Computed values

crystal	case	method	total IAO charge of the explicit outer hydration shell [e]
water-solvated [Pd(C2H4NO2)(OH)(H2O)] complex	square planar, singlet, ligand bound by 1 amine N and 1 carboxyl O; ligand, in any protonation state: glycinate	ωB97M-V/SMD//B3LYP-D4 with 12 explicit outer waters	-0.09